Computed values

1. In4SbAs3 (P-43m): PET-OMAD-S (machine-learned potential) largest normal-mode wavenumber at the simulation cell's Brillouin-zone center 203.7 1/cm, mixing energy relative to InSb and InAs in the F-43m structure 14.29 meV atom⁻¹